formula & symmetry & case & functional & remark & result \\
\hline
wurtzite zinc oxide & P6$_3$mc & substitutional phosphorus on the oxygen site, net spin 0 μB at charge +1 and 1 μB at charge 0 & HSE06 & one charge is never the lowest (negative U); a lower electronic state was found; such energies were too low in their lab check & vertical optical ionization energy, electron to the conduction band, initial charge state 0 2.48 eV; vertical optical emission energy, defect to valence band, charge 0 before capture 0.06 eV \\
As on Ga's site near the interface of Al2O3 on In0.5Ga0.5As(110) & - & 0.9 Å into the In0.5Ga0.5As from interface 2, the lower (110) face of In0.5Ga0.5As against Al2O3, at a site bonded to 3 As + 1 O, Fermi level at the VBM of In0.5Ga0.5As, against grey As and α-Ga & r²SCAN & one site in one model; not checked against measurements & E$_{form}$(q = 0) 1.20 eV \\
Ti(CH3CH(CH3)O)4 adsorbed on Si-terminated C54-TiSi2(111) precovered with 3.3 N(CH3)2 per nm² & - & 1.82 nm² cell & rev-vdW-DF2 & this method missed its lab check on clean surfaces & adsorption energy, with more negative values meaning stronger binding -0.86 eV \\
first-order saddle point on the gas-phase protolysis pathway from Ta(NH$_2$)$_2$Br$_3$ + NH$_3$ to Ta(NH$_2$)$_3$Br$_2$ + HBr & - & singlet path & ωB97X-D3(BJ) & - & imaginary-mode wavenumber (magnitude) 346 1/cm; q$_{Hirshfeld}$ (first reactant fragment) -0.04 e \\
reaction SiH3CH3* → CH3* + SiH3* on Ni-terminated δ-Ni2Si(100) (axes b < a < c) precovered with 2.9 CH2CHCH2 per nm² & - & 1.05 nm² cell & rev-vdW-DF2 & the barrier may be too high, as the path starts above the reactants' lowest state; the layer rearranges into a higher form than its reference, and a lower one may exist; an earlier saddle may be higher & C-Si separation at the saddle point for the dissociating bond 3.02 Å; abs(ν$_{imag}$) at the TS, rigid slab 299 1/cm; net QTAIM charge on the adsorbate in the transition state -0.14 e; ZPVE correction to the forward barrier height 0.00 eV \\
OH on Rh(111) precovered with C5HF6O2 (hfac) at 1.3 per nm² & - & 1.57 nm² cell, hfac: hexafluoroacetylacetonate & r²SCAN+rVV10//rev-vdW-DF2 & the same calculation in rev-vdW-DF2 missed its lab check on clean surfaces; the slab's lower magnetic state isn't used & energy of formation from H$_2$O(g) and H$_2$(g) -0.31 eV \\
clean (100) surface of Si$_{0.5}$Ge$_{0.5}$ with a p(2×2) arrangement of buckled dimers & - & one impact of a neutral 50 eV Ar atom, incident along the normal, aimed at a point 0.1 Å from the highest Si atom, on a line that passes 0.10 Å from Si 0.9 Å below the top and 1.97 Å from Ge 3.1 Å below the top, slab at 0 K, depths below the host's highest atom, negative above it & r²SCAN molecular dynamics & one trajectory, not a mean & kinetic energy of the impinging particle at a simulation time of 0.8 fs 50.01 eV; kinetic energy of the impinging particle at a simulation time of 5 fs 49.93 eV; kinetic energy of the impinging particle at a simulation time of 9.2 fs 49.39 eV; kinetic energy of the impinging particle at a simulation time of 13.4 fs 47.13 eV; kinetic energy of the impinging particle at a simulation time of 17.9 fs 31.79 eV; kinetic energy of the impinging particle at a simulation time of 20.1 fs 15.08 eV \\
product complex of the gas-phase ligand exchange Ni(dmap)2 + SiH(CH3)3 → NiH(dmap) + Si(CH3)3(OCH(CH2N(CH3)2)(CH3)) & - & singlet; dmap: 1-dimethylamino-2-propoxide & ωB97X-D3(BJ) & - & Ni-N bond length (bond that breaks during the reaction) 1.97 Å; Mayer bond order for the nickel–nitrogen bond that undergoes cleavage in the reaction 0.42; Si-H bond length (bond that breaks during the reaction) 4.03 Å; Mayer bond order for the silicon–hydrogen bond that undergoes cleavage in the reaction 0.00; distance between the Ni and H atoms that become bonded in the reaction 1.49 Å; Mayer bond order of the Ni–H bond formed in the reaction 1.00 \\
α-cristobalite SiO$_2$(101) at a hydroxyl coverage of 4.9 nm⁻² (one OH per silanol Si) & - & reaction O-SiMe2(OMe)* + H2O → O-SiMe2(OH)* + MeOH (co-reactant's ligand exchange; following O-H* + SiMe2(OMe)2 → O-SiMe2(OMe)* + MeOH; the grafted Si is bonded to one O of the surface), 1.63 nm² cell & transition-state theory on HSE06-D3(BJ)//r²SCAN+rVV10 & r2SCAN+rVV10 missed its lab check on barriers; a higher saddle may lie on the way & log_10 k(300 °C) for barrier crossing by the adsorbed reactant (k in s⁻¹) -0.1; log_10 k(400 °C) for barrier crossing by the adsorbed reactant (k in s⁻¹) 1.6 \\
gas-phase dissociation Zr(NHMe)(NMe2)3⁻ → Zr(NMe2)3 + NHMe⁻ & - & - & ωB97M-V//ωB97X-D3(BJ) & not checked against measurements; the ion is at best metastable & dissociation energy (T = 0 K) 3.19 eV \\
an extra Sb atom in organosilicate glass (SiCOH) with one methyl group to three Si & - & charge +2, Fermi level at mid-gap, mean over cells' lowest sites & PBEsol on r²SCAN geometries & not checked against measurements; the glass is a bond-switching model & formation energy in the Sb-rich limit (bulk Sb reference) 5.30 eV; solution energy relative to a free antimony atom 2.20 eV \\
layered hexagonal (held flat) Al0.75Sc0.25N with Mg on 2.08% of the cation sites and Zr on 2.08% of the cation sites & - & stress-free, one quasi-random Al34Sc12ZrMgN48 cell & r²SCAN+rVV10 & - & average Bader charge per Al atom 2.51 e; average Bader charge per Sc atom 1.88 e; average Bader charge per Mg atom 1.70 e; average Bader charge per Zr atom 2.34 e; average Bader charge per N atom -2.33 e \\